HSE06 run on rutile SnO₂, substitutional Ir impurity at the Sn site, charge +2, spin 1/2, about D2h symmetry, nucleus: Sn with 6 O at 2.05 to 2.12 Å, 3.22 Å from the atom with the most spin, mean of 2 alike (remark: the isotropic part lacks core polarization) finished: principal ¹¹⁹Sn hyperfine value (smallest in size) = 90.4 MHz, principal ¹¹⁹Sn hyperfine value (middle in size) = 93.5 MHz, principal ¹¹⁹Sn hyperfine value (largest in size) = 93.9 MHz